Simulation summary

When a Si dangling bond (backed by three O) (charge +1; 3.2 Å into the amorphous SiO2 from the interface; nearest its centre are Si at 0.0 Å, O at 1.6 Å and O at 1.6 Å) in a stack of Si(110) with an overlayer of SiO$_{2}$ (model 2) is calculated with PBEsol on HSE06 geometries (remark: atoms' shifts narrowly missed their lab check; one small model of the interface), the initial-state Si 2p binding energy shift due to the defect, for a single atom 0.0 Å from the defect centre is 2.29 eV, the initial-state O 1s core-level shift (CLS) in binding energy due to the defect for a single atom at 1.6 Å from its centre (lower in value of 2 inequivalent sites there) is 1.04 eV, the defect-induced ΔE$_{B}$(O 1s) (initial state, averaged over 2 atoms 1.6 Å from the defect center, higher of 2 distinct values there) is 1.17 eV, the initial-state O 1s binding energy shift due to the defect, for a single atom 1.8 Å from the defect centre is 2.82 eV, the initial-state Si 2p binding energy shift due to the defect, for a single atom 3.0 Å from the defect centre is 1.22 eV and the initial-state O 1s binding energy shift due to the defect, for a single atom 3.0 Å from the defect centre is 0.96 eV.
We ran PBEsol on HSE06 geometries on a Si dangling bond (backed by three Si) (charge 0; spin moment 1 μB; 0.7 Å into the Si from the Si/SiO2 interface at the channel's upper face; nearest its centre are Si at 0.0 Å, Si at 2.3 Å and Si at 2.3 Å) in a stack of La-doped HfO2/SiO2 on Si(001) (remark: atoms' shifts narrowly missed their lab check; one small model of the interface) and found that its initial-state Si 2p binding energy shift due to the defect, for a single atom 3.7 Å from the defect centre is -0.02 eV, its defect-induced Si 2p XPS binding energy shift in the initial-state approximation, averaged over 2 atoms located 3.8 Å from the center of the defect is -0.01 eV, its defect-induced Si 2p XPS binding energy shift in the initial-state approximation, averaged over 3 atoms located 4.0 Å from the center of the defect is 0.01 eV and its defect-induced Si 2p XPS binding energy shift in the initial-state approximation, averaged over 2 atoms located 4.1 Å from the center of the defect is 0.01 eV.